DFT results

r2SCAN meta-GGA predicts that C on Si's site near the interface of SiO2 on the polar faces of 4H-SiC (3.2 Å into the 4H-SiC from interface 1, the Si face, (0001), of 4H-SiC against SiO2, at a site bonded to 4 C) (remark: one site in one model; the same calculation in HSE06 missed its lab check) has a disproportionation energy U_eff for 2 D^q → D^(q+1) + D^(q−1), q = 0 of 3.28 eV.
DD-PBE0 gives a substitutional nitrogen impurity (N_O) in amorphous InGaZnO4 prepared by melt quenching at 270 K/ps (O site originally coordinated by Zn (1.93 Å) and two In (2.06 and 2.13 Å)) (remark: a learned potential made the glass; not checked against measurements, and a related check on crystals missed; a single hole may be bound too weakly; one site in one model; includes a lasting rearrangement of the glass) a U_eff of 1.11 eV.